Relaxed structures from a DFT study of Be on Al's site in ScAl7N8 (Cm)

They can include metastable forms and reference structures, such as a clean host or a free molecule. Learned potentials proposed many of the starting structures, and made any amorphous part.

A periodic cell (Al27BeN32Sc4, charge +1, net moment 2 μB), relaxed in HSE06:
64
Lattice="-5.0116 6.3218 5.4805 5.0116 6.3218 -5.4805 -5.0257 6.3218 -5.484" pbc="T T T"
Al 0.031 11.037 -8.185
N -0.617 9.473 -7.383
Al -2.509 9.472 -7.322
Al -2.433 12.64 -7.307
N -0.526 12.639 -7.309
N 2.333 6.318 -5.471
Sc -0.022 9.376 -5.462
Al -4.976 9.497 -5.458
N -3.017 9.471 -5.465
N 2.044 9.462 -5.481
Sc -5.016 12.638 -5.452
N -2.944 12.64 -5.483
Al -4.98 15.78 -5.464
N -3.013 15.808 -5.464
N -0.631 7.618 -4.508
Al -2.547 7.867 -4.524
N -5.55 8.004 -4.486
Al 2.61 7.957 -4.506
N -5.609 10.967 -4.487
Al -2.451 11.069 -4.547
N -0.563 11.104 -4.527
Al -2.45 14.208 -4.546
N -5.61 14.312 -4.49
N -5.547 17.276 -4.49
Al 0.037 11.057 -2.758
N -3.076 4.726 -2.709
N 1.947 4.747 -2.73
Al 0.045 4.786 -2.713
Al 0.037 7.84 -2.727
Al -4.978 7.919 -2.703
N -3.074 7.907 -2.71
N 1.945 7.886 -2.73
N -3.079 11.046 -2.737
Al -4.996 11.052 -2.718
Al -4.997 14.227 -2.72
N -3.078 14.232 -2.737
N -0.601 12.638 -1.974
N -0.618 6.312 -1.899
N -5.627 9.482 -1.899
Al -7.492 12.638 -1.87
Al -2.487 12.639 -1.907
Al -2.441 3.15 -1.825
N -0.518 3.171 -1.843
Al -2.507 6.316 -1.82
Al -7.523 9.482 -1.843
Al -2.444 9.483 -1.825
N -0.519 9.46 -1.842
N -5.568 12.639 -1.792
Be -5.553 12.647 -0.107
Al -4.981 6.318 0.021
N -3.032 6.317 0.021
N -2.974 9.495 0.001
Sc -5.041 9.587 0.022
N -7.999 12.64 -0.03
Sc -0.03 12.641 -0.019
Al -2.472 4.72 0.934
Al -2.475 7.915 0.934
N -5.572 7.855 0.952
Al -2.401 10.999 0.973
Al -7.575 11.092 0.958
N -5.646 11.353 0.982
N -3.072 4.737 2.746
Al -4.972 7.896 2.723
N -3.071 7.895 2.746

A periodic cell (Al27BeN32Sc4, charge +1, net moment 2 μB), relaxed in DD-RSH-CAM with forces of up to 0.17 eV/Å left:
64
Lattice="-5.0116 6.3218 5.4805 5.0116 6.3218 -5.4805 -5.0257 6.3218 -5.484" pbc="T T T"
Al 0.02 11.027 -8.189
N -0.628 9.466 -7.403
Al -2.506 9.46 -7.318
Al -2.428 12.642 -7.308
N -0.523 12.637 -7.309
N 2.334 6.314 -5.465
Sc -0.007 9.415 -5.477
N -3.033 9.481 -5.469
N 2.067 9.468 -5.48
N -2.959 12.645 -5.489
Al -4.982 15.778 -5.468
N -3.018 15.804 -5.466
Al -4.978 9.497 -5.444
N -0.623 7.707 -4.537
Al -2.505 7.896 -4.523
N -5.556 8.004 -4.482
Al 2.609 7.963 -4.504
N -5.603 10.981 -4.487
Al -2.462 11.075 -4.549
N -0.576 11.128 -4.516
Al -2.456 14.204 -4.545
N -5.607 14.307 -4.491
N -5.539 17.281 -4.498
Al 0.027 7.836 -2.782
Al 0.031 11.059 -2.753
N -3.092 4.715 -2.701
Al 0.07 4.744 -2.68
N 1.956 4.738 -2.734
Al -4.974 7.922 -2.708
N -3.073 7.906 -2.712
N 1.942 7.881 -2.731
N -3.079 11.046 -2.732
Al -4.994 11.056 -2.715
Al -5 14.217 -2.713
N -3.079 14.224 -2.735
N -0.623 6.29 -1.951
N -0.597 12.639 -1.958
N -5.629 9.485 -1.894
Al -7.486 12.628 -1.868
Al -2.479 12.634 -1.906
Al -2.439 3.143 -1.822
N -0.516 3.152 -1.833
Al -2.516 6.31 -1.837
Al -7.525 9.478 -1.847
Al -2.437 9.479 -1.829
N -0.52 9.45 -1.842
N -5.575 12.632 -1.777
Be -5.607 12.709 -0.068
Al -4.98 6.319 0.023
N -3.022 6.319 0.015
Sc -0.004 6.321 0.003
N -2.976 9.495 0.004
Sc -5.032 9.571 0.018
N -7.963 12.642 -0.015
Al -2.463 4.721 0.937
Al -2.468 7.913 0.939
N -5.574 7.861 0.951
Al -2.383 10.993 0.972
Al -7.616 11.074 0.966
N -5.674 11.322 1.024
N -3.076 4.733 2.745
Al -4.971 7.881 2.723
N -3.073 7.884 2.747
Sc -5.01 6.329 5.468
